Computed values

Calculations on the initial uptake of RuO4 with no inhibitor on bare Ru(0001) versus amorphous HfO2 with 6.7 F per nm² (precursor pressure of 10 Pa) with transition-state theory on r2SCAN+rVV10 (no better than guessing on published processes) (remark: this method missed its lab check on sticking probabilities; first steps on ideal surfaces, not a film's selectivity; one patch of a glass that a learned potential made; the limits are for a further step that takes 1 s or no time; the slab has a lower form; this approach missed its lab check on selectivity; uptake on Ru(0001) may be too high) yield a lower limit of log10 of the uptake rate on Ru(0001) over that on fluorinated HfO2 (150 °C) of 12.4, a lower limit of log10 of the uptake rate on Ru(0001) over that on fluorinated HfO2 (250 °C) of 10.8, a lower limit of log10 of the uptake rate on Ru(0001) over that on fluorinated HfO2 (350 °C) of 9.7, a upper limit of log10 of the uptake rate on Ru(0001) over that on fluorinated HfO2 (150 °C) of 21.5, a upper limit of log10 of the uptake rate on Ru(0001) over that on fluorinated HfO2 (250 °C) of 20.6 and a upper limit of log10 of the uptake rate on Ru(0001) over that on fluorinated HfO2 (350 °C) of 20.0.